First-principles data

Fe₃CrTa₄ [P4/mmm] by r²SCAN → volume scaling exponent of the magnetic moment 2.86, K 212 GPa
AlVO4 [Pnc2] by r2SCAN shifted to the HSE06 gap → n_∞ 2.42, ion-clamped dielectric constant 5.86, n(589 nm) 2.58, long-wavelength birefringence 0.307, double refraction for 589 nm light 0.392, Abbe no. 11